DFT results

clean AlAs(001)-c(4×4)β surface, reaction HCl(g) → Cl* + H* (dissociative adsorption) at the two atoms of one dimer (bare As and bare As), the dimer is the middle one of its block, 1.28 nm² cell / r2SCAN+rVV10 / new Cl-As bond length in the product 2.54 angstrom / new H-As bond length in the product 1.51 angstrom